First-principles data

trigonal Pd2Ag3Au [No. 164]; r2SCAN; zz component of the Au electric-field-gradient tensor in its principal axis system -3.16 ×10²¹ V/m²; asymmetry parameter of the electric field gradient at Au 0.00; Au NQCC (absolute value) 41.8 MHz; highest zero-field quadrupole resonance frequency of the Au nuclei 20.9 MHz
IrSbSe [Pca21]; r2SCAN; zz component of the Ir electric-field-gradient tensor in its principal axis system -6.95 ×10²¹ V/m²; asymmetry parameter of the electric field gradient at Ir 0.18; Ir NQCC (absolute value) 137 MHz; highest zero-field quadrupole resonance frequency of the Ir nuclei 69.0 MHz
tetragonal PtPb3Bi [No. 136]; r²SCAN+rVV10; zz component of the Pt electric-field-gradient tensor in its principal axis system -13.0 ×10²¹ V/m²; asymmetry parameter of the electric field gradient at Pt 0.57; asymmetry parameter of the electric field gradient at Bi 0.26
CaY2Mg2 [Cmcm]; r2SCAN; zz component of the Ca electric-field-gradient tensor in its principal axis system 1.56 ×10²¹ V/m²; asymmetry parameter of the electric field gradient at Ca 0.16; Ca NQCC (absolute value) 1.54 MHz; highest zero-field quadrupole resonance frequency of the Ca nuclei 0.329 MHz
HgBe2In2Cl6 [P-1]; r²SCAN+rVV10; zz component of the Hg electric-field-gradient tensor in its principal axis system -7.77 ×10²¹ V/m²; asymmetry parameter of the electric field gradient at Hg 0.64; Hg NQCC (absolute value) 72.7 MHz; highest zero-field quadrupole resonance frequency of the Hg nuclei 38.8 MHz
HfPt6Cu [P4/mmm]; r2SCAN; zz component of the Hf electric-field-gradient tensor in its principal axis system -3.39 ×10²¹ V/m²; Hf NQCC (absolute value) 276 MHz; highest zero-field quadrupole resonance frequency of the Hf nuclei 59.1 MHz
Nb3Rh3Pt2 [Pmmm]; r2SCAN; zz component of the Pt electric-field-gradient tensor in its principal axis system 4.78 ×10²¹ V/m²; asymmetry parameter of the electric field gradient at Pt 0.63
tetragonal Ba5Sr4In4 [No. 87]; r2SCAN; zz component of the Sr electric-field-gradient tensor in its principal axis system 1.38 ×10²¹ V/m²; asymmetry parameter of the electric field gradient at Sr 0.76; Sr NQCC (absolute value) 10.2 MHz; highest zero-field quadrupole resonance frequency of the Sr nuclei 1.61 MHz; zz component of the In electric-field-gradient tensor in its principal axis system -5.89 ×10²¹ V/m²; asymmetry parameter of the electric field gradient at In 0.44